Crystal & Space group & Case & Method & Remark & Result \\
\hline
low cristobalite (SiO$_2$) & - & - & rigid-ion Morse (force field) & - & lowest optical phonon at the zone centre (negative if imaginary) 100.1 cm⁻¹ \\
MoAu & Pm-3m & - & DFT-PBEsol & without LO-TO splitting & highest zone-center phonon 114 cm⁻¹ \\
rhombohedral Bi$_2$FeSrO$_6$ & #146 & uniaxially strained by +2% along [0001] & DFT-PBEsol & - & computed band gap 0.00 eV \\
tetragonal HgBe$_2$CdTe$_4$ & #121 & - & DFT-PBEsol & - & volume 27.8 Å³ per atom \\
trigonal ScGe$_2$SbTe$_5$ & #156 & - & r²SCAN+rVV10 & - & hole mass (harmonic mean over directions) 0.127 m_e \\
orthorhombic CuNiRu & #44 & at 7.5 gigapascals & DFT-PBEsol & - & computed band gap 0.00 eV \\
monoclinic Zn$_3$Cd$_2$MgTe$_6$ & #8 & biaxial ε$_∥$ = -2.25%, (010) plane & DFT-PBEsol & - & hole mass (harmonic mean over directions) 0.222 m_e; energy relative to the unstrained cell 7.778 meV/atom; mean in-plane stress, positive in tension -1.718 GPa \\
tetragonal SnCd$_4$Te$_5$ & #139 & - & DFT-PBEsol & - & volume 27.8 Å³ per atom \\